DFT results

initially clean Mo(110) with 1.2 S atoms added per nm², recoil ejection of Mo from the surface, kick along the outward normal to the Mo atom, which has 10 Mo-Mo and 1 Mo-S bonds to the surface and lies 1.66 Å below the highest atom, 0.84 nm² cell at 0 K; DFT-r2SCAN; average Mo-Mo bond length to the surface before the kick: 2.89 Å; Mo–S bond length to the surface before the recoil: 2.75 Å; QTAIM charge of the kicked Mo atom prior to the kick: 0.12 e; mean Bader charge ⟨q_Mo⟩ of its bonding partners before the recoil: 0.03 e; mean Bader charge ⟨q_S⟩ of its bonding partners before the recoil: -0.83 e